Computed values

* Lu2TeS [P63/mmc]: PET-OMat-S (machine-learned potential) enthalpy of formation -1.55 eV per atom